HSE06 (relaxed in HSE06) predicts that substitutional N at the O site in amorphous InGaZnO₄ (original O-site coordination: 1 Zn + 3 In at 1.91, 2.09, 2.18 and 2.27 Å, respectively) (remark: a learned potential made the glass; not checked against measurements, and a related check on crystals missed; one site in one model) has an effective correlation energy U of 0.53 eV.